Formula & Space group & System & Functional & Remark & Result \\
\hline
Zr & P63/mmc & Re migration by the vacancy mechanism, on Zr's site, paired with a vacancy of Zr & optB86b-vdW on r²SCAN geometries & not checked against measurements & migration barrier (within the (001) plane) 1.07 eV; upper bound on the migration barrier (in all three dimensions) 1.25 eV; top of the highest hop in which the guest moves (above the lowest guest-vacancy pair) 1.07 eV; solute-vacancy binding energy (positive if they attract) 0.34 eV \\
neutral Hf atom interacting with a neutral Tl atom in vacuum & - & different orbitals for different spins, lowest state found & scalar-relativistic CCSD(T) & unlike r2SCAN's & net number of unpaired spins (1.5 Å apart) 3 \\
SiCl3F adsorbed on Si-terminated ZrSi2(021) (axes c < a < b) & - & - & optB88-vdW//rev-vdW-DF2 & the same calculation in rev-vdW-DF2 missed its lab check on binding energies & harmonic free energy of adsorption at 10 Pa (200 °C) 0.75 eV; harmonic free energy of adsorption at 10 Pa (300 °C) 0.99 eV; harmonic free energy of adsorption at 10 Pa (400 °C) 1.22 eV \\
a-Ga-Zn-O (cation ratio Ga:Zn = 5:1) & - & O atom (bonded to 3 Ga; 3.68 Å from the defect) at an O vacancy (charge +2; the missing O was bonded to 3 Ga; nearest metals Ga at 2.1 Å, Ga at 2.6 Å, Ga at 2.7 Å, Ga at 2.9 Å and Ga at 3.8 Å) & r2SCAN meta-GGA & such values missed their lab check; a learned potential made the glass; includes a lasting rearrangement of the glass & quadrupole coupling C_Q of ¹⁷O 5.78 MHz; field-gradient asymmetry η 0.78 \\
gas-phase abstraction TiCpCl3 + SiCl3 → TiCpCl2 + SiCl4 & - & - & transition-state theory with Eckart tunneling on ωB97M-V//ωB97X-D3(BJ) & not checked against measurements; overstated, as the saddle lies below the reactants & log10 of the rate constant in cm³ molecule⁻¹ s⁻¹ (100 °C, high-pressure limit) -14.6; log10 of the rate constant in cm³ molecule⁻¹ s⁻¹ (200 °C, high-pressure limit) -15.0; log10 of the rate constant in cm³ molecule⁻¹ s⁻¹ (300 °C, high-pressure limit) -15.3; log10 of the rate constant in cm³ molecule⁻¹ s⁻¹ (400 °C, high-pressure limit) -15.5 \\
bare Ta(110) & - & C atom (in C6H18N3Ti; bonded to 3 H and N; C-N 1.44 Å) of the adsorbed product of the step Ti(NMe2)4 → Ti(NMe2)3* + NMe2*, coverage 0.81 per nm² & PBEsol ΔSCF on r²SCAN+rVV10 geometries & its lab check passed, but had no case like this; the product may have lower forms; the hole is probably overscreened in this small cell & core-level C 1s binding energy (from the Fermi level, calibrated to one measured line) 285.57 eV \\
OsAl & Pm-3m & Be migration by the vacancy mechanism, on Os's site, paired with a vacancy of Os, rich limits set by the pure elements or spontaneous vacancies, ignoring other compounds & PBEsol on r²SCAN geometries & the same calculation in r2SCAN missed its lab check; an upper bound; diffusion in real samples may be far faster & activation energy of diffusion with equilibrium vacancies (Os-rich) 4.02 eV; activation energy of diffusion with equilibrium vacancies (Al-rich) 3.32 eV \\
uncoated rutile-phase SnO2(110) & - & ordered monolayer of the carboxylic acid C12H24O3 (R-COOH → RCOO* + H*, R = 11-hydroxyundecyl, H* on a surface anion), coverage 4.66 molecules nm⁻², 2 per surface cell & r²SCAN+rVV10 on rev-vdW-DF2 geometries & not checked against measurements; sensitive to the slab's thickness; not every molecule is bonded to the surface; protons moved, so the layer isn't quite the equation's product & reaction energy per molecule (from the uncoated surface and the gas, negative if favourable) -3.06 eV \\